Formula  Space group  Case  Functional  Remark  Result
ilmenite-type ZnGeO3  -  (11-20)-plane biaxial strain: -1.5%  PBEsol  without LO-TO splitting  highest zone-center phonon 699 cm⁻¹
cubic Y6AlSnC2  Fm-3m  -  PBEsol  -  Poisson's ratio (Hill average) 0.186; longitudinal speed of sound in a polycrystal 5.896 km/s; transverse speed of sound in a polycrystal 3.662 km/s; elastic Debye temperature 425.1 K
MgZrNi2  Fm-3m  -  PBEsol  without LO-TO splitting  highest zone-center phonon 301 cm⁻¹
tetragonal YCuBC  P4/nmm  -  r2SCAN  -  phonon-limited resistivity at 300 K 28 μΩ cm
monoclinic K2MgZrS4  P2/m  -  Hartree-Fock  -  shear modulus (Hill average) 28.86 GPa; Young's modulus (Hill average) 71.85 GPa; Poisson's ratio (Hill average) 0.245; longitudinal speed of sound in a polycrystal 5.640 km/s; transverse speed of sound in a polycrystal 3.278 km/s
tetragonal ordered Si0.75Sn0.25  I4/mmm  -  optB88-vdW  -  volume 20 Å³ per atom
orthorhombic InS  Pnnm  +1% equibiaxial strain in (001), other strain components zero  MACE-MPA-0 (machine-learned potential)  -  energy relative to the unstrained cell 1.507 meV/atom; mean in-plane stress, positive in tension 0.948 GPa
orthorhombic Ca4SiGeO8  F222  -  HISS  -  hole mass (harmonic mean over directions) 1.708 m_e; shear modulus (Hill average) 49.63 GPa; Young's modulus (Hill average) 128.9 GPa; highest zone-centre vibration of the computed cell 939.7 cm⁻¹; Poisson's ratio (Hill average) 0.299; longitudinal speed of sound in a polycrystal 7.098 km/s
LiY2RuO6  P21/c  -  SOGGA  not the ground state  largest spin moment on one atom 1.908 μB
Al5AsSb4  R3m  -  PET-MAD-S 1.6 (machine-learned potential)  -  formation energy -0.3 eV per atom
rhombohedral Li3AuSe2  R-3c  -  MACE-MPA-0 (machine-learned potential)  -  elastic constant C44 10.20 GPa; Poisson's ratio (Hill average) 0.310; longitudinal speed of sound in a polycrystal 3.136 km/s; transverse speed of sound in a polycrystal 1.644 km/s; elastic Debye temperature 200.4 K
monoclinic Ag2SnSTeSe  Cc  -  HISS  -  electron effective mass 0.14 electron masses
tetragonal Na2TlNbO4  I-42m  (001)-plane biaxial strain: -2%  r2SCAN+D3(BJ)  -  lowest optical phonon at the zone centre (negative if imaginary) 33.49 cm⁻¹; mean electronic relative permittivity 3.683; long-wavelength refractive index (mean over directions) 1.919; birefringence (extraordinary less ordinary index) -0.052
trigonal HgPbSnSe3  P3m1  -  PBEsol  -  formation energy -0.4 eV per atom
Sr2FeCuO6  R-3  on the lattice of Sr2FeAuO6  PBEsol  -  density of states within about 0.2 eV of the Fermi level 0.618 states/eV per atom; spin polarisation near the Fermi level -42.51 %; largest spin moment on one atom 2.392 μB
orthorhombic CoPtB2  Amm2  -  WC  -  density of states within about 0.2 eV of the Fermi level 0.434 states/eV per atom; mean Fermi velocity 3.923 10⁵ m/s